First-principles data

[r2SCAN + SOC] C₂H₄N₈O₂Zn in C2/c, no. 15: valence spin splitting = 0.00 meV, valence spin splitting coefficient α = 0.00 eV Å, conduction spin splitting = 0.00 meV, conduction spin splitting coefficient α = 0.00 eV Å
[r2SCAN + SOC] xanthoconite (Ag₃AsS₃): valence spin splitting = 0.00 meV, valence spin splitting coefficient α = 0.00 eV Å, conduction spin splitting = 0.00 meV, conduction spin splitting coefficient α = 0.00 eV Å
[r2SCAN + SOC] Mg2InVO6 in R3: valence spin splitting = 18 meV, conduction spin splitting = 0.00 meV
[r2SCAN + SOC] C₁₄H₁₂BrNO₄ in C2, no. 5: valence spin splitting = 0.00 meV, conduction spin splitting = 0.00 meV
[r2SCAN + SOC] Bi6 O20 Sr1 V4 in P-1, no. 2: valence spin splitting = 0.00 meV, valence spin splitting coefficient α = 0.00 eV Å, conduction spin splitting = 0.00 meV, conduction spin splitting coefficient α = 0.00 eV Å
[r2SCAN + SOC] KNaMgCl4 in P21/m: valence spin splitting = 0.00 meV, valence spin splitting coefficient α = 0.00 eV Å, conduction spin splitting = 0.00 meV, conduction spin splitting coefficient α = 0.00 eV Å
[r2SCAN + SOC] Cd1 Cl1 F2 K1 in P4/mmm, no. 123: valence spin splitting = 0.00 meV, valence spin splitting coefficient α = 0.00 eV Å, conduction spin splitting = 0.00 meV, conduction spin splitting coefficient α = 0.00 eV Å
[r2SCAN + SOC] C12H16N2O5 in P-1: valence spin splitting = 0.00 meV, valence spin splitting coefficient α = 0.00 eV Å, conduction spin splitting = 0.00 meV, conduction spin splitting coefficient α = 0.00 eV Å
[r2SCAN + SOC] α-KYW₂O₈: valence spin splitting = 0.00 meV, valence spin splitting coefficient α = 0.00 eV Å, conduction spin splitting = 0.00 meV, conduction spin splitting coefficient α = 0.00 eV Å
[r2SCAN + SOC] NH₄ZrF₅·H₂O in P2₁/c, no. 14: valence spin splitting = 0.00 meV, valence spin splitting coefficient α = 0.00 eV Å, conduction spin splitting = 0.00 meV, conduction spin splitting coefficient α = 0.00 eV Å
[r2SCAN + SOC] Tl2Pd2O7 in Fd-3m: valence spin splitting = 0.00 meV, valence spin splitting coefficient α = 0.00 eV Å, conduction spin splitting = 0.00 meV, conduction spin splitting coefficient α = 0.00 eV Å
[r2SCAN + SOC] F12 Fr2 Ga3 Na1 in R-3m, no. 166: valence spin splitting = 0.00 meV, valence spin splitting coefficient α = 0.00 eV Å, conduction spin splitting = 0.00 meV, conduction spin splitting coefficient α = 0.00 eV Å
[r2SCAN + SOC] Ba2 S3 Zn1 in Pnma, no. 62: valence spin splitting = 0.00 meV, valence spin splitting coefficient α = 0.00 eV Å, conduction spin splitting = 0.00 meV, conduction spin splitting coefficient α = 0.00 eV Å
[r2SCAN + SOC] Cs1 F7 Lu2 in Cmmm, no. 65: valence spin splitting = 0.00 meV, valence spin splitting coefficient α = 0.00 eV Å, conduction spin splitting = 0.00 meV, conduction spin splitting coefficient α = 0.00 eV Å
[r2SCAN + SOC] Ag2 K1 Se6 Y3 in C2/m, no. 12: valence spin splitting = 0.00 meV, valence spin splitting coefficient α = 0.00 eV Å, conduction spin splitting = 0.00 meV, conduction spin splitting coefficient α = 0.00 eV Å
[r2SCAN + SOC] Ba1 F6 K1 Li1 Zn1 in F-43m, no. 216: valence spin splitting = 0.00 meV, conduction spin splitting = 0.00 meV
[r2SCAN + SOC] CsK2ScCl6 in R3: valence spin splitting = 13 meV, valence spin splitting coefficient α = 0.09 eV Å, conduction spin splitting = 0.00 meV
[r2SCAN + SOC] Cd1 Ga1 I1 O6 in P-31c, no. 163: valence spin splitting = 0.00 meV, valence spin splitting coefficient α = 0.00 eV Å, conduction spin splitting = 0.00 meV, conduction spin splitting coefficient α = 0.00 eV Å
[r2SCAN + SOC] C₁₀H₂₀N₆NiO₈S₂ in P-1, no. 2: valence spin splitting = 0.00 meV, valence spin splitting coefficient α = 0.00 eV Å, conduction spin splitting = 0.00 meV, conduction spin splitting coefficient α = 0.00 eV Å
[r2SCAN + SOC] MgP4 in P41212: valence spin splitting = 8 meV, valence spin splitting coefficient α = 0.06 eV Å, conduction spin splitting = 3 meV
[r2SCAN + SOC] Ag2WSe4 in I-42m: valence spin splitting = 0.00 meV, valence spin splitting coefficient α = 0.09 eV Å, conduction spin splitting = 0.00 meV
[r2SCAN + SOC] Cl7 Na2 Rb1 Sn2 in Imm2, no. 44: valence spin splitting = 7 meV, valence spin splitting coefficient α = 0.37 eV Å, conduction spin splitting = 240 meV, conduction spin splitting coefficient α = 2.0 eV Å
[r2SCAN + SOC] C₁₃H₁₈ClNO₂ in P-1, no. 2: valence spin splitting = 0.00 meV, valence spin splitting coefficient α = 0.00 eV Å, conduction spin splitting = 0.00 meV, conduction spin splitting coefficient α = 0.00 eV Å
[r2SCAN + SOC] Al2 As4 Ca3 in Pnnm, no. 58: valence spin splitting = 0.00 meV, valence spin splitting coefficient α = 0.00 eV Å, conduction spin splitting = 0.00 meV, conduction spin splitting coefficient α = 0.00 eV Å
[r2SCAN + SOC] C₁₀H₈O₄ in P-1, no. 2: valence spin splitting = 0.00 meV, valence spin splitting coefficient α = 0.00 eV Å, conduction spin splitting = 0.00 meV, conduction spin splitting coefficient α = 0.00 eV Å
[r2SCAN + SOC] Cl2 O4 Rb5 Sb1 in Amm2, no. 38: valence spin splitting = 0.00 meV, conduction spin splitting = 0.00 meV
[r2SCAN + SOC] C₇H₈AgN₃O₄ in P-1, no. 2: valence spin splitting = 0.00 meV, valence spin splitting coefficient α = 0.00 eV Å, conduction spin splitting = 0.00 meV, conduction spin splitting coefficient α = 0.00 eV Å
[r2SCAN + SOC] Ba1 F1 S1 in C2/m, no. 12: valence spin splitting = 0.00 meV, valence spin splitting coefficient α = 0.00 eV Å, conduction spin splitting = 0.00 meV, conduction spin splitting coefficient α = 0.00 eV Å
[r2SCAN + SOC] CH7N3O4S in P21/c: valence spin splitting = 0.00 meV, valence spin splitting coefficient α = 0.00 eV Å, conduction spin splitting = 0.00 meV, conduction spin splitting coefficient α = 0.00 eV Å
[r2SCAN + SOC] Cd3 Mg1 O4 in Pmmm, no. 47: valence spin splitting = 0.00 meV, valence spin splitting coefficient α = 0.00 eV Å, conduction spin splitting = 0.00 meV, conduction spin splitting coefficient α = 0.00 eV Å
[r2SCAN + SOC] Bi2 O6 Pd1 Zr1 in C2, no. 5: valence spin splitting = 5 meV, valence spin splitting coefficient α = 0.08 eV Å, conduction spin splitting = 64 meV
[r2SCAN + SOC] C₁₂H₃₂Au₂Cl₈N₂O₆ in P-1, no. 2: valence spin splitting = 0.00 meV, valence spin splitting coefficient α = 0.00 eV Å, conduction spin splitting = 0.00 meV, conduction spin splitting coefficient α = 0.00 eV Å